DFT results

Within r2SCAN, an O atom (bonded to 2 Ga and 2 Zn at 1.99 to 2.05 Å) in a-GaZnO (Ga:Zn = 1:1) (pristine, quenched model 4) (remark: such values missed their lab check; a learned potential made the glass; the sign means little, as η is near 1) is found to have an electric quadrupole coupling constant C_Q of the O-17 nucleus of 2.39 MHz and an EFG asymmetry parameter η of 0.92.
Within HSE06 on r2SCAN geometries, an O atom (bonded to 1 In and 3 Zn; 3.39 Å from the defect) at an O vacancy (charge 0; the missing O was bonded to 1 In and 3 Zn; nearest metals Zn at 1.7 Å, Zn at 1.8 Å, In at 2.2 Å, Zn at 2.7 Å and In at 3.0 Å) in a-InZnO (In:Zn = 1:2) (remark: such values missed their lab check; a learned potential made the glass; it may ionize in a larger cell; includes a lasting rearrangement of the glass; the sign means little, as η is near 1) is found to have an electric quadrupole coupling constant C_Q of the O-17 nucleus of -2.24 MHz.
An O atom (bonded to 3 Ga; 3.51 Å from the defect) at an O vacancy holding one H (charge -1; as H on metal; the missing O was bonded to 3 Ga; nearest metals Ga at 1.7 Å, Ga at 1.8 Å, Ga at 2.2 Å, Zn at 2.9 Å and Ga at 3.1 Å) in a-GaZnO (Ga:Zn = 2:1) was studied in r2SCAN (remark: such values missed their lab check; a learned potential made the glass; metals trap two of the electrons), where its electric quadrupole coupling constant C_Q of the O-17 nucleus equals 5.89 MHz and its EFG asymmetry parameter η equals 0.13.
Within r2SCAN, an O atom (neighbours Ga at 1.87 Å (which has 5 O), Ga at 1.97 Å (4 O), In at 2.03 Å (6 O); 3.56 Å from the defect) at an O vacancy (charge 0; the missing O was bonded to 4 Ga; nearest metals Ga at 1.9 Å, Ga at 1.9 Å, Ga at 2.4 Å, Ga at 2.8 Å and Ga at 3.1 Å) in a-InGaO (In:Ga = 1:5) (remark: such values missed their lab check; a learned potential made the glass; includes a lasting rearrangement of the glass) is found to have an electric quadrupole coupling constant C_Q of the O-17 nucleus of 4.61 MHz and an EFG asymmetry parameter η of 0.52.
Within HSE06 on r2SCAN geometries, an O atom (bonded to 3 In and 1 Zn at 2.15 to 2.24 Å) in a-InGaZnO (In:Ga:Zn = 4:1:1) (pristine, quenched model 6) (remark: such values missed their lab check; a learned potential made the glass) is found to have an electric quadrupole coupling constant C_Q of the O-17 nucleus of -0.93 MHz.
Within r2SCAN, an O atom (bonded to 4 In; 2.77 Å from the defect) at interstitial H (charge +1; as a hydroxyl; nearest metals In at 2.5 Å, In at 2.6 Å, In at 2.6 Å, In at 2.7 Å and In at 3.2 Å) in a-InGaZnO (In:Ga:Zn = 10:1:1) (remark: such values missed their lab check; a learned potential made the glass) is found to have an electric quadrupole coupling constant C_Q of the O-17 nucleus of 3.57 MHz and an EFG asymmetry parameter η of 0.25.
Within HSE06 on r2SCAN geometries, an O atom (bonded to 2 In and 2 Zn; 2.44 Å from the defect) at an O vacancy with one H 2.6 Å away (charge -1; as H on metal; the missing O was bonded to 3 In and 1 Zn; the metals nearest to the vacant site are In at 1.8 Å, Zn at 2.3 Å, In at 2.3 Å, In at 2.6 Å and Zn at 2.8 Å) in a-InGaZnO (In:Ga:Zn = 2:1:3) (remark: such values missed their lab check; a learned potential made the glass; it may ionize in a larger cell; metals trap two of the electrons, and in HSE06 such forms are almost never as stable as charge +1) is found to have an electric quadrupole coupling constant C_Q of the O-17 nucleus of 3.03 MHz.
An O atom (bonded to 1 In, 1 Ga and 2 Zn; 2.49 Å from the defect) at interstitial H (charge -1; as H on metal; nearest metals Ga at 1.7 Å, Zn at 1.8 Å, Zn at 2.3 Å, Ga at 2.4 Å and Ga at 3.5 Å) in a-InGaZnO (In:Ga:Zn = 1:1:2) was studied in r2SCAN (remark: such values missed their lab check; a learned potential made the glass; usually not the lowest form at this charge; the sign means little, as η is near 1), where its electric quadrupole coupling constant C_Q of the O-17 nucleus equals 2.12 MHz and its EFG asymmetry parameter η equals 0.96.
Within r2SCAN, an O atom (bonded to 2 Ga and 1 Zn at 1.83 to 2.01 Å) in a-GaZnO (Ga:Zn = 5:1) (pristine, quenched model 8) (remark: such values missed their lab check; a learned potential made the glass) is found to have an electric quadrupole coupling constant C_Q of the O-17 nucleus of 2.98 MHz and an EFG asymmetry parameter η of 0.89.
An O atom (bonded to 1 In, 1 Ga and 1 Zn; 2.57 Å from the defect) at interstitial H (charge +1; as a hydroxyl; nearest metals Ga at 2.4 Å, Ga at 2.6 Å, In at 2.6 Å, Zn at 2.8 Å and In at 3.3 Å) in a-InGaZnO (In:Ga:Zn = 1:4:1) was studied in HSE06 on r2SCAN geometries (remark: such values missed their lab check; a learned potential made the glass; includes a lasting rearrangement of the glass), where its electric quadrupole coupling constant C_Q of the O-17 nucleus equals -4.43 MHz.
An O atom (bonded to 4 In; 3.98 Å from the defect) (the higher in coupling of 2 such) at interstitial H (charge +1; as a hydroxyl; nearest metals In at 2.6 Å, In at 2.6 Å, In at 2.6 Å, In at 2.8 Å and In at 3.2 Å) in a-InGaO (In:Ga = 3:1) was studied in LAK on r2SCAN geometries (remark: such values missed their lab check; a learned potential made the glass; includes a lasting rearrangement of the glass), where its electric quadrupole coupling constant C_Q of the O-17 nucleus equals 2.10 MHz.
Within LAK on r2SCAN geometries, an O atom (bonded to 3 In; 2.83 Å from the defect) at interstitial H (charge -1; as a hydroxyl; nearest metals In at 2.5 Å, In at 2.6 Å, In at 2.8 Å, In at 2.9 Å and In at 3.0 Å) in In₂O₃ with an amorphous structure (remark: such values missed their lab check; a learned potential made the glass; it may ionize in a larger cell; metals trap two of the electrons, and in HSE06 such forms are almost never as stable as charge +1; includes a lasting rearrangement of the glass) is found to have an electric quadrupole coupling constant C_Q of the O-17 nucleus of 3.54 MHz.
Within r2SCAN, an O atom (bonded to 1 In, 1 Ga and 1 Zn; 2.80 Å from the defect) at an O vacancy holding one H (charge -1; as H on metal; the missing O was bonded to 1 In, 1 Ga and 1 Zn; nearest metals Ga at 1.5 Å, Zn at 1.7 Å, In at 2.3 Å, Zn at 3.0 Å and Zn at 3.3 Å) in reduced-density amorphous InGaZnO₄ (ρ = 5.24 g cm⁻³) (remark: such values missed their lab check; a learned potential made the glass; it may ionize in a larger cell; metals trap two of the electrons, and in HSE06 such forms are almost never as stable as charge +1) is found to have an electric quadrupole coupling constant C_Q of the O-17 nucleus of -2.81 MHz and an EFG asymmetry parameter η of 0.54.
Within r2SCAN, an O atom (bonded to 1 In and 2 Ga; 3.16 Å from the defect) at an O vacancy holding one H (charge +1; as H on metal; the missing O was bonded to 1 In, 2 Ga and 1 Zn; nearest metals Ga at 2.0 Å, Zn at 2.1 Å, In at 2.3 Å, Ga at 2.4 Å and Ga at 3.4 Å) in a-InGaZnO (In:Ga:Zn = 2:3:1) (remark: such values missed their lab check; a learned potential made the glass; includes a lasting rearrangement of the glass) is found to have an electric quadrupole coupling constant C_Q of the O-17 nucleus of 5.37 MHz and an EFG asymmetry parameter η of 0.63.
An O atom (of a hydroxyl; neighbours In at 2.17 Å (which has 5 O), In at 2.28 Å (6 O); H at 0.970 Å; 0.97 Å from the defect) at interstitial H (charge -1; as a hydroxyl; nearest metals In at 2.6 Å, Ga at 2.7 Å, In at 2.8 Å, Ga at 2.8 Å and In at 2.8 Å) in a-InGaZnO (In:Ga:Zn = 2:2:1) was studied in HSE06 on r2SCAN geometries (remark: such values missed their lab check; a learned potential made the glass; metals trap two of the electrons, and in HSE06 such forms are almost never as stable as charge +1; includes a lasting rearrangement of the glass; the sign means little, as η is near 1), where its electric quadrupole coupling constant C_Q of the O-17 nucleus equals -6.61 MHz and its EFG asymmetry parameter η equals 0.95.
Within r2SCAN, an O atom (bonded to 2 In and 2 Zn; 2.90 Å from the defect) at an O vacancy (charge 0; the missing O was bonded to 1 In and 3 Zn; nearest metals Zn at 1.9 Å, In at 2.2 Å, Zn at 2.3 Å, Zn at 2.3 Å and In at 3.3 Å) in a-InZnO (In:Zn = 2:1) (remark: such values missed their lab check; a learned potential made the glass; includes a lasting rearrangement of the glass) is found to have an electric quadrupole coupling constant C_Q of the O-17 nucleus of 2.13 MHz and an EFG asymmetry parameter η of 0.63.
Within HSE06 on r2SCAN geometries, an O atom (of a hydroxyl; neighbours Zn at 1.91 Å (which has 4 O), Zn at 2.03 Å (4 O), Zn at 2.19 Å (5 O); H at 1.027 Å; 1.03 Å from the defect) at interstitial H (charge -1; as a hydroxyl; nearest metals Zn at 2.2 Å, Zn at 2.4 Å, Zn at 2.5 Å, Zn at 2.6 Å and Zn at 2.7 Å) in a-GaZnO (Ga:Zn = 1:2) (remark: such values missed their lab check; a learned potential made the glass; metals trap two of the electrons, and in HSE06 such forms are almost never as stable as charge +1; includes a lasting rearrangement of the glass) is found to have an electric quadrupole coupling constant C_Q of the O-17 nucleus of 4.08 MHz and an EFG asymmetry parameter η of 0.38.
An O atom (bonded to 1 In and 2 Ga; 3.10 Å from the defect) at an O vacancy holding one H (charge -1; as H on metal; the missing O was bonded to 1 In, 1 Ga and 1 Zn; nearest metals In at 1.6 Å, Zn at 1.9 Å, Ga at 2.1 Å, Ga at 3.1 Å and Ga at 3.3 Å) in amorphous In-Ga-Zn oxide (In:Ga:Zn = 1:2:1) was studied in r2SCAN (remark: such values missed their lab check; a learned potential made the glass; it may ionize in a larger cell; metals trap two of the electrons, and in HSE06 such forms are almost never as stable as charge +1; includes a lasting rearrangement of the glass), where its electric quadrupole coupling constant C_Q of the O-17 nucleus equals 4.61 MHz and its EFG asymmetry parameter η equals 0.80.
An O atom (bonded to 3 In and 1 Ga at 1.90 to 2.65 Å) in a-InGaO (In:Ga = 2:1) (pristine, quenched model 8) was studied in HSE06 on r2SCAN geometries (remark: such values missed their lab check; a learned potential made the glass; the sign means little, as η is near 1), where its electric quadrupole coupling constant C_Q of the O-17 nucleus equals 2.49 MHz.
Within r2SCAN, an O atom (bonded to 2 In and 1 Zn; 3.13 Å from the defect) at an O vacancy (charge 0; the missing O was bonded to 3 In and 1 Zn; nearest metals In at 1.7 Å, Zn at 1.8 Å, In at 2.1 Å, In at 2.6 Å and Zn at 3.5 Å) in a-InGaZnO (In:Ga:Zn = 2:1:2) (remark: such values missed their lab check; a learned potential made the glass) is found to have an electric quadrupole coupling constant C_Q of the O-17 nucleus of 3.14 MHz and an EFG asymmetry parameter η of 0.76.
Within LAK on r2SCAN geometries, an O atom (bonded to 2 In and 1 Ga; to 1 In and 2 Ga without the defect; 2.37 Å from the defect) at an O vacancy (charge +2; the missing O was bonded to 2 In and 1 Ga; nearest metals Ga at 2.1 Å, In at 2.2 Å, In at 2.4 Å, Ga at 2.9 Å and Ga at 3.4 Å) in amorphous In-Ga oxide (In:Ga = 1:2) (remark: such values missed their lab check; a learned potential made the glass) is found to have an electric quadrupole coupling constant C_Q of the O-17 nucleus of 5.57 MHz.
Within LAK on r2SCAN geometries, an O atom (bonded to 1 In and 2 Ga; 3.00 Å from the defect) at an O vacancy with one H 3.2 Å away (charge -1; as H on metal; the missing O was bonded to 1 In and 2 Ga; the metals nearest to the vacant site are In at 1.7 Å, Ga at 1.7 Å, Ga at 2.2 Å, Ga at 2.6 Å and Ga at 3.5 Å) in a-InGaO (In:Ga = 1:1) (remark: such values missed their lab check; a learned potential made the glass; metals trap two of the electrons, and in HSE06 such forms are almost never as stable as charge +1; includes a lasting rearrangement of the glass) is found to have an electric quadrupole coupling constant C_Q of the O-17 nucleus of 5.32 MHz.
An O atom (bonded to 3 In and 1 Zn; 3.46 Å from the defect) at interstitial H (charge -1; as H on metal; nearest metals Zn at 1.6 Å, In at 2.0 Å, In at 2.7 Å, Ga at 3.1 Å and In at 3.4 Å) in a-InGaZnO (In:Ga:Zn = 3:1:1) was studied in LAK on r2SCAN geometries (remark: such values missed their lab check; a learned potential made the glass; usually not the lowest form at this charge; the sign means little, as η is near 1), where its electric quadrupole coupling constant C_Q of the O-17 nucleus equals -2.21 MHz.
An O atom (bonded to 1 In and 3 Zn; 3.49 Å from the defect) at an O vacancy (charge 0; the missing O was bonded to 1 In and 3 Zn; nearest metals Zn at 1.8 Å, Zn at 1.9 Å, In at 2.2 Å, Zn at 2.8 Å and Zn at 3.4 Å) in amorphous In-Zn oxide (In:Zn = 1:3) was studied in HSE06 on r2SCAN geometries (remark: such values missed their lab check; a learned potential made the glass), where its electric quadrupole coupling constant C_Q of the O-17 nucleus equals -2.90 MHz.
An O atom (bonded to 1 Ga and 2 Zn; 3.61 Å from the defect) at an O vacancy holding one H (charge -1; as H on metal; the missing O was bonded to 4 In; nearest metals In at 1.7 Å, In at 1.8 Å, In at 2.2 Å, In at 2.4 Å and Zn at 3.2 Å) in a-InGaZnO (In:Ga:Zn = 5:1:3) was studied in LAK on r2SCAN geometries (remark: such values missed their lab check; a learned potential made the glass; it may ionize in a larger cell; metals trap two of the electrons, and in HSE06 such forms are almost never as stable as charge +1), where its electric quadrupole coupling constant C_Q of the O-17 nucleus equals 4.93 MHz.
An O atom (bonded to 1 In and 3 Zn; 3.91 Å from the defect) at an O vacancy (charge 0; the missing O was bonded to 3 In and 1 Zn; nearest metals Zn at 1.6 Å, In at 2.1 Å, In at 2.3 Å, In at 2.8 Å and In at 2.9 Å) in a-InGaZnO (In:Ga:Zn = 5:1:6) was studied in r2SCAN (remark: such values missed their lab check; a learned potential made the glass), where its electric quadrupole coupling constant C_Q of the O-17 nucleus equals -1.45 MHz and its EFG asymmetry parameter η equals 0.74.
An O atom (bonded to 1 In and 2 Ga; 3.75 Å from the defect) at an O vacancy holding two H (charge 0; as two H on metals; the missing O was bonded to 1 In and 2 Ga; nearest metals Ga at 2.1 Å, In at 2.1 Å, Ga at 2.4 Å, Ga at 3.2 Å and In at 3.7 Å) in a-InGaZnO (In:Ga:Zn = 3:2:1) was studied in HSE06 on r2SCAN geometries (remark: such values missed their lab check; a learned potential made the glass), where its electric quadrupole coupling constant C_Q of the O-17 nucleus equals 6.17 MHz.
Within r2SCAN, an O atom (bonded to 2 In and 2 Zn; 3.01 Å from the defect) at an O vacancy with one H 2.3 Å away (charge -1; as H on metal; the missing O was bonded to 1 In and 3 Zn; the metals nearest to the vacant site are In at 1.9 Å, Zn at 2.0 Å, Zn at 2.2 Å, Zn at 2.2 Å and In at 3.0 Å) in a-InZnO (In:Zn = 1:1) (remark: such values missed their lab check; a learned potential made the glass; it may ionize in a larger cell; metals trap two of the electrons, and in HSE06 such forms are almost never as stable as charge +1) is found to have an electric quadrupole coupling constant C_Q of the O-17 nucleus of 1.95 MHz and an EFG asymmetry parameter η of 0.80.
Within LAK on r2SCAN geometries, an O atom (bonded to 2 In and 2 Zn; 2.97 Å from the defect) at an O vacancy holding two H (charge +2; as one H on metal and a hydroxyl; the missing O was bonded to 4 Zn; nearest metals Zn at 1.9 Å, Zn at 2.0 Å, Zn at 2.2 Å, Zn at 2.4 Å and Zn at 2.7 Å) in amorphous In-Zn oxide (In:Zn = 1:5) (remark: such values missed their lab check; a learned potential made the glass) is found to have an electric quadrupole coupling constant C_Q of the O-17 nucleus of 2.57 MHz.
Within LAK on r2SCAN geometries, an O atom (bonded to 3 In and 1 Ga; 2.78 Å from the defect) at an O vacancy holding two H (charge 0; as two H on metals; the missing O was bonded to 2 In, 1 Ga and 1 Zn; nearest metals In at 2.0 Å, In at 2.2 Å, Ga at 2.3 Å, Zn at 2.8 Å and Ga at 3.3 Å) in a-InGaZnO (In:Ga:Zn = 3:1:2) (remark: such values missed their lab check; a learned potential made the glass; includes a lasting rearrangement of the glass) is found to have an electric quadrupole coupling constant C_Q of the O-17 nucleus of -2.76 MHz.
Within r2SCAN, an O atom (bonded to 3 Ga; 2.48 Å from the defect) at an O vacancy holding one H (charge -1; as H on metal; the missing O was bonded to 3 Ga; nearest metals Ga at 2.0 Å, Ga at 2.0 Å, Ga at 2.6 Å, Ga at 2.7 Å and Ga at 3.0 Å) in Ga₂O₃ with an amorphous structure (remark: such values missed their lab check; a learned potential made the glass; metals trap two of the electrons) is found to have an electric quadrupole coupling constant C_Q of the O-17 nucleus of 4.68 MHz and an EFG asymmetry parameter η of 0.65.